First-principles data

Formula & Symmetry & Case & Functional & Remark & Result \\
\hline
CsK3H4 & I4/mmm & - & LDA & - & elastic Debye temperature 234.5 K \\
Li3Au3H4F2 & Cm & - & PBEsol & doubtful & hole mass (harmonic mean over directions) 0.164 m_e \\
α-Sn & Fd-3m & - & HSE06 & - & density of states within about 0.2 eV of the Fermi level 0.009 states/eV per atom \\
PdNi2Al & P4/mmm & - & HSE12 & doubtful: the cell isn't fully relaxed & theoretical band gap 0.00 eV \\
BaSr2CaSe4 & P2/m & -1% strain applied along the [100] axis & PBEsol & - & lowest optical phonon at the zone centre (negative if imaginary) 61.80 cm⁻¹ \\
WRh2Al & I4/mmm & - & MACE-MPA-0 (machine-learned potential) & - & elastic constant C44 90.18 GPa; Poisson's ratio (Hill average) 0.352; longitudinal speed of sound in a polycrystal 5.383 km/s; transverse speed of sound in a polycrystal 2.574 km/s; elastic Debye temperature 355.2 K \\
Ge3Si & P-6m2 & - & PET-MAD-S 1.6 (machine-learned potential) & - & mean lattice thermal conductivity at 300 K 38.86 W/(m K); lattice thermal conductivity across the c axis at 300 K 44.14 W/(m K); lattice thermal conductivity along the c axis at 300 K 28.31 W/(m K); mean lattice thermal conductivity at 300 K with a single isotope of each element 43.71 W/(m K) \\
CuInS2 & R3m & - & PET-OMat-S+D3(BJ) (machine-learned potential) & - & energy relative to the I-42d structure 57.53 meV/atom \\